First-principles data

| compound | space group | system | theory | pair binding energy for (F_O–F_O)•• formed from F_O• + F_O• (positive = bound) [eV] |
|---|---|---|---|---|
| wurtzite ZnO | P6₃mc, No. 186 | F_O–F_O | HSE06 hybrid DFT | -0.49 |